Within r2SCAN, the (100) surface plane of fct iron platinum (terminated by a half-occupied layer of Fe over Pt) is found to have an isotropic surface stress f (tensile positive) of 1.6 N/m.
Within r2SCAN, the (101) surface plane of ZrFe2Si2 [I4/mmm] (terminated by Si over Fe) is found to have an isotropic surface stress f (tensile positive) of 0.6 N/m.
Within r2SCAN+rVV10, the (111) surface of BaSe [Pm-3m] (ending in half a plane of Ba over Se) is found to have an isotropic surface stress f (tensile positive) of 0.6 N/m.
The (11-20) surface plane of cadmium monosulfide [R3m] (terminated by CdS over CdS) was studied in r2SCAN+rVV10, where its isotropic surface stress f (tensile positive) equals 0.2 N/m.
The (212) surface plane of Co13Ir2 [P-1] (terminated by Co13Ir2 over Co13Ir2) was studied in r2SCAN, where its isotropic surface stress f (tensile positive) equals 3.2 N/m.
Within r2SCAN+U, the (110) surface plane of clinopyroxene CaCoSi2O6 (terminated by O over Co, O and Si) is found to have an isotropic surface stress f (tensile positive) of 1.5 N/m.
The (0001) surface plane of apatite-type Ba10(PO4)6S (terminated by Ba over 3 O) was studied in r2SCAN, where its isotropic surface stress f (tensile positive) equals 0.3 N/m.
Within r2SCAN+rVV10, the (010) surface plane of rubidium tetraiodozincate [P2_1/m] (terminated by I over Rb2ZnI2) is found to have an isotropic surface stress f (tensile positive) of -0.1 N/m.
The (0001) surface plane of B35 CoSn (terminated by a half-occupied layer of Sn over Co3Sn) was studied in r2SCAN, where its isotropic surface stress f (tensile positive) equals 1.9 N/m.
Within r2SCAN, the (001) surface plane of La5Sn3O [I4/mcm] (terminated by a half-occupied layer of SnO over 2 La) is found to have an isotropic surface stress f (tensile positive) of 0.0 N/m.
The (10-1) surface plane of Sc6AsS5 [C2/m] (terminated by Sc6AsS5 over Sc6AsS5) was studied in r2SCAN, where its isotropic surface stress f (tensile positive) equals 1.9 N/m.
Within r2SCAN, the (10-10) surface of TbZnSn [P63/mmc] (ending in half a plane of Tb over ZnSn) is found to have an isotropic surface stress f (tensile positive) of 1.2 N/m.
The (10-12) surface plane of Nb5N6 [P6_3/mcm] (terminated by N over Nb, N and Nb) was studied in r2SCAN, where its isotropic surface stress f (tensile positive) equals 0.5 N/m.
Within r2SCAN, the (110) surface of YCu4Au [F-43m] (ending in half a plane of Cu over YCu2Au) is found to have an isotropic surface stress f (tensile positive) of 1.3 N/m.
The (10-11) surface plane of Ba3Mn2IrO9 [R-3m] (terminated by a half-occupied layer of BaO over Ba) was studied in r2SCAN, where its isotropic surface stress f (tensile positive) equals 0.7 N/m.
Within r2SCAN, the (10-11) surface of YHg2 [P6/mmm] (ending in Hg over Y) is found to have an isotropic surface stress f (tensile positive) of 0.8 N/m.
The (001) surface of Mg2WO5 [Cmcm] (ending in Mg over O) was studied in r2SCAN, where its isotropic surface stress f (tensile positive) equals -0.8 N/m.
The (01-15) surface plane of Zr2Al4C5 [R-3m] (terminated by Al over 2 C) was studied in r2SCAN, where its isotropic surface stress f (tensile positive) equals 0.9 N/m.
Within r2SCAN, the (001) surface of ScTaRu2 [P4/mmm] (ending in half a plane of Sc over Ru) is found to have an isotropic surface stress f (tensile positive) of 4.0 N/m.
The (001) surface plane of samarium ditelluride [P4/nmm] (terminated by Te over Sm) was studied in r2SCAN+rVV10, where its isotropic surface stress f (tensile positive) equals 2.0 N/m.
The (101) surface plane of DyCoSn [Pnma] (terminated by DySn over Dy) was studied in r2SCAN, where its isotropic surface stress f (tensile positive) equals 1.1 N/m.
The (100) surface plane of Sr2Bi2O5 [P2_1/m] (terminated by O over Bi) was studied in r2SCAN, where its isotropic surface stress f (tensile positive) equals 0.4 N/m.
Within r2SCAN, the (100) surface plane of CuAs2O6 [C2/c] (terminated by O over O, As and O) is found to have an isotropic surface stress f (tensile positive) of 0.3 N/m.
The (10-11) surface of CaZn2Sb2 [P-3m1] (ending in Zn over Sb) was studied in r2SCAN+rVV10, where its isotropic surface stress f (tensile positive) equals 0.3 N/m.